Simulation summary

## ScRh4ZnGa2 (P4/mmm)
r2SCAN meta-GGA results
mean Sc Bader volume: 9.1 Å^3
mean Rh Bader volume: 17.2 Å^3
mean Zn Bader volume: 10.5 Å^3
mean Ga Bader volume: 11.9 Å^3

## Na2CuSe2 (Cmc21)
r2SCAN meta-GGA results
mean Na Bader volume: 9.7 Å^3
mean Cu Bader volume: 15.1 Å^3
mean Se Bader volume: 38.4 Å^3

## Hf₂Zr₄C₃P₃ (C2/c)
r2SCAN meta-GGA results
mean Hf Bader volume: 12.4 Å^3
mean Zr Bader volume: 12.5 Å^3
mean C Bader volume: 15.5 Å^3
mean P Bader volume: 22.1 Å^3

## MgCo₃Ru₃P₄ (P6̄m2)
r2SCAN meta-GGA results
mean Mg Bader volume: 5.4 Å^3
mean Co Bader volume: 9.7 Å^3
mean Ru Bader volume: 15.9 Å^3
mean P Bader volume: 13.7 Å^3